Calculated properties

| compound | case | method | remark | result |
|---|---|---|---|---|
| unsupported 6-cation-layer HfO₂ (100) slab cleaved from the antipolar Pbca phase | orientation given for a 10.0 × 5.2 × 5.0 Å bulk cell, excess oxygen bound as peroxide, 1 O per 26 Å² cell on each surface | HSE06 on r2SCAN+rVV10 geometries | not checked against measurements; the bare film is only metastable | energy change from the bare film (per O added as a peroxide, taking up O2, negative if favorable) 0.242 eV; change in ionisation energy from the bare film (from the bulk band edge, mean of both faces) -0.02 eV |
| Pca2_1 ZrO₂ (001) slab in vacuum (6 cation layers) | polar axis c, with 1 × (O²⁻ added on the positive face and O²⁻ taken off on the negative face) per 27 Å² cell, faces named by its polarization as cut | LDA on r2SCAN+rVV10 geometries | not checked against measurements; the film left that phase as it relaxed, and what it became depends on the search; rough, as the bare film leaves this phase | energy change from the bare film (per pair of charges put on the faces, negative if favorable) -0.002 eV |
| a free-standing (010) film of 6 cation layers cut from polar orthorhombic (Pca21) Hf0.5Zr0.5O2 | polar axis c, Hf and Zr in alternate planes, with 2 HF taken up on each face per 27 Å² cell | r2SCAN+rVV10 | not checked against measurements; the bare film is only metastable | energy change from the bare film (per HF taken up, negative if favorable) -2.540 eV |
| wurtzite AlN (0001) slab model (space group P63mc, 6 cation layers, no substrate) | 2×2 cell, 1 N³⁻ added on the positive face and 1 N³⁻ removed from the negative face per 33 Å² cell | r2SCAN on r2SCAN+rVV10 geometries | not checked against measurements; unsure, as the film's gap is nearly or fully closed in r2SCAN+rVV10; the bare film is only metastable | energy change from the bare film (per pair of charges put on the faces, negative if favorable) -1.781 eV |